{"compound": "RhAl7", "space_group": "P4/mmm", "method": "HSE06 hybrid DFT", "formation energy [eV/atom]": -0.32}
{"compound": "Pd2In", "space_group": "R3m", "method": "PET-OMAD-S (machine-learned potential)", "Voigt–Reuss–Hill shear modulus [GPa]": 36.65, "VRH Young's modulus [GPa]": 100.5, "second-order elastic constant C11 [GPa]": 142.7, "second-order elastic constant C12 [GPa]": 100.2, "second-order elastic constant C13 [GPa]": 119.1, "second-order elastic constant C33 [GPa]": 268.6}
{"compound": "MgNi2Sb", "space_group": "Fm-3m", "method": "r2SCAN meta-GGA", "remark": "without LO-TO splitting", "ω_max(Γ) [cm⁻¹]": 282}
{"compound": "CsRb3Mg4Bi4", "space_group": "I4mm", "method": "MACE-MPA-0 (machine-learned potential)", "polycrystalline transverse sound velocity [km s⁻¹]": 1.509, "Θ_D (elastic) [K]": 148.8}
{"compound": "SrMo2Si2C", "space_group": "P4/mmm", "method": "MACE-MPA-0 (machine-learned potential)", "Voigt–Reuss–Hill shear modulus [GPa]": 69.32, "VRH Young's modulus [GPa]": 177.8, "second-order elastic constant C11 [GPa]": 280.5, "second-order elastic constant C12 [GPa]": 121.8, "second-order elastic constant C13 [GPa]": 65.60, "second-order elastic constant C33 [GPa]": 197.1}
{"compound": "CuAu-ordered GaAlAs2", "method": "mTASK", "calculated E_g^dir [eV]": 2.253}
{"compound": "NbW3", "space_group": "P42/mmc", "method": "r²SCAN+SOC", "volume [Å^3/atom]": 16.6}
{"compound": "Ba2PtO4", "space_group": "Cmmm", "method": "HSE06 hybrid DFT", "calculated electronic band gap [eV]": 1.98}